DFT results

Crystal	Space group	Case	Functional	Remark	Excess energy over the bulk crystal (0 K, surplus atoms referred to Ni metal) [eV/atom]	Excess energy per nominal surface area (0 K, surplus atoms referred to Ni metal) [J/m²]
Ni2Al3	#164	free-standing [2-1-10] nanowire (d = 0.85 nm), 17 atoms/cell, cell formula Al10Ni7	PBEsol on rescaled r2SCAN geometries	not checked against measurements	0.867	2.20